Computed values

According to HSE06+D3(BJ), an O vacancy with added H and OH near the interface of amorphous SiO2 on monolayer MoS2 (1.8 Å from interface 1 on the amorphous SiO2 side) (remark: one site in one model; a lower structure may be missing; not checked against measurements) has a binding energy (positive if bound) relative to a free H atom and a free OH radical (charge 0 before and after) of 8.10 eV, a binding energy (positive if bound) relative to a free H atom and a free OH radical (Fermi level at mid-gap of monolayer MoS2) of 8.10 eV and a binding energy (positive if bound) relative to a free H atom and a free OH radical (Fermi level at the CBM of monolayer MoS2) of 8.10 eV.
At the ωB97X-D3(BJ) level, the product complex of the gas-phase ligand exchange Al(CH3)2Cl + Al(N(CH3)2)3 → Al(N(CH3)2)(CH3)Cl + Al(N(CH3)2)2(CH3) (multiplicity = 1) shows an interatomic distance R(Al-C) for the bond cleaved during the reaction of 4.27 angstrom, a MBO of the Al–C bond that breaks in the reaction of 0.00, an interatomic distance R(Al-N) for the bond cleaved during the reaction of 1.98 angstrom, a MBO of the Al–N bond that breaks in the reaction of 0.63, an Al-N internuclear distance for the bond formed in going from reactants to products of 1.94 angstrom and a bond order (Mayer) of the Al–N bond formed on going from reactants to products of 0.67.
According to r2SCAN with half a core hole, an O atom (of a hydroxyl; neighbours In at 2.19 Å (which has 6 O), In at 2.20 Å (6 O), In at 2.32 Å (5 O); H at 1.005 Å; 1.01 Å from the defect) at interstitial H (charge +1; as a hydroxyl; nearest metals Ga at 2.6 Å, Zn at 2.6 Å, In at 2.7 Å, In at 2.7 Å and In at 2.7 Å) in amorphous In-Ga-Zn-O (In:Ga:Zn = 2:3:1) (remark: such values missed their lab check; a learned potential made the glass; the structure isn't a minimum in HSE06; includes a lasting rearrangement of the glass) has an O K-edge XANES onset shift (same atom, with defect minus without) of 1.84 eV and a change in oxygen K-edge X-ray absorption centroid energy from that of the same atom without the defect of 1.48 eV.
According to DD-PBE0 on HSE06 geometries, Os_Si in β-silicon nitride (charge -1, spin 1/2, about Cs symmetry, nucleus: Os with 5 N at 1.89 to 2.46 Å, part of the defect and with the most spin) (remark: transition-metal guests' couplings missed their lab check; the orbital term is left out, and may be large; the isotropic part lacks core polarization) has a ¹⁸⁹Os hyperfine anisotropy (A_∥ − A_iso)/2 of 81.1 MHz.
At the hybrid DFT (HSE06) level, an added Se atom (bonded to 1 N at 1.93 Å and 2 Si at 2.34 to 2.72 Å; 5.3 Å into the amorphous Si3N4 from the interface) at an N dangling bond (backed by two Si) with Se in place of the N (charge +2; 5.3 Å into the amorphous Si3N4 from the interface) in a stack of SiO2-covered Si3N4 (remark: one small model of the interface) shows an IAO partial charge on Se in the ground state of 0.18 e.
According to PBEsol on HSE06 geometries, the Mg_Ga–Cd_Ga complex in zinc-blende gallium phosphide (F-43m) (charge -1, spin 1/2, about Cs symmetry, nucleus: P with 4 Ga at 2.35 to 2.37 Å, 3.75 Å from the atom with the most spin, mean of 2 alike) (remark: the isotropic part lacks core polarization; in a test radical the isotropic part was over 25% off the all-electron value) has an isotropic ³¹P hyperfine coupling constant of 7.08 MHz and a ³¹P anisotropic hyperfine coupling constant b (A∥ = a + 2b) of 7.69 MHz.
According to DFT (r2SCAN), an O atom (bonded to 1 In and 3 Zn; 3.86 Å from the defect) at interstitial H (charge +1; as a hydroxyl; nearest metals Zn at 2.4 Å, Zn at 2.4 Å, Zn at 2.5 Å, Zn at 2.6 Å and In at 2.6 Å) in indium zinc oxide (amorphous, 1 In per 2 Zn) (remark: not checked against measurements; a learned potential made the glass; without the cell's charged background, about 0.2 eV higher per unit of positive charge; with the core hole its sign may differ) has an initial-state O 1s core-level shift (CLS) from the mean O binding energy in the defect-free film of 0.09 eV and an O 1s BE shift (initial state only, same atom, defective minus pristine) of 0.07 eV.
At the TASK level, C on Si's site near the interface of Al2O3 on 4H-SiC(0001) (1.0 Å into the 4H-SiC from interface 1, the Si face, (0001), of 4H-SiC against Al2O3, at a site bonded to 3 C + 1 O) (remark: one site in one model; one charge is only metastable; includes a wider rearrangement of the stack; the same calculation in HSE06 missed its lab check) shows a (+2/+1) charge transition level above the VBM of 4H-SiC of -0.98 eV, a (+2/0) charge transition level above the VBM of 4H-SiC of -0.68 eV, a (+1/0) charge transition level above the VBM of 4H-SiC of -0.38 eV and a (0/-1) charge transition level above the VBM of 4H-SiC of 3.23 eV.
According to r2SCAN on HSE06 geometries, Re on Ga's site in wurtzite GaN (P63mc) (charge +3, spin 1/2, about Cs symmetry, nucleus: N with 1 Re at 1.87 Å and 3 Ga at 2.05 to 2.11 Å, 1.87 Å from the atom with the most spin, mean of 2 alike) (remark: in a test radical the isotropic part was over 25% off the all-electron value) has a ¹⁴N isotropic hyperfine coupling constant of 1.00 MHz and a nitrogen-14 anisotropic hyperfine parameter (A∥ − a)/2 of 3.08 MHz.
According to RPBE//rev-vdW-DF2, the reaction Mo(PF3)* → Mo* + PF3* on Si-terminated hexagonal MoSi2(10-11) (remark: only an estimate, as no saddle converged) has an energy barrier for the surface reaction from the adsorbed initial state of 1.03 eV.
At the PBEsol ΔSCF on r2SCAN+rVV10 geometries level, a C atom (bonded to H, O and 2 C) of intact adsorbed iPrOH on hydroxyl-terminated monoclinic HfO2 (-111) (terminal OH: 2.3 nm⁻², bridging OH: 2.3 nm⁻², H2O: 2.3 nm⁻²) (areal coverage of 0.76 per square nanometer) (remark: its lab check passed, but had no case like this) shows a C 1s BE (vs. E_vac of the adsorbate-free surface, one-point calibration to experiment) of 291.85 eV.
At the HSE06 on r2SCAN geometries level, a Ga atom (with a share of the trapped electrons; neighbours O at 1.87, 1.96 and 2.21 Å; nearest metal In at 2.68 Å; 1.25 Å from the defect) at an O vacancy (charge 0; the missing O was bonded to 1 In and 2 Ga; nearest metals Ga at 1.2 Å, In at 2.2 Å, Ga at 2.6 Å, Ga at 2.8 Å and Ga at 3.5 Å) in indium gallium oxide (amorphous, 1 In per 2 Ga) (remark: such values missed their lab check; a learned potential made the glass) shows a ⁷¹Ga quadrupole coupling C_Q (eQV_zz/h) of 32.3 MHz and a η_Q of 0.36.